DFT results

HSE06 run on CaO2 in Pa-3 finished: volume = 13.3 Å³/atom
MACE-MPA-0 (machine-learned potential) run on Au3Bi in Pmmn finished: formation energy = -0.01 eV/atom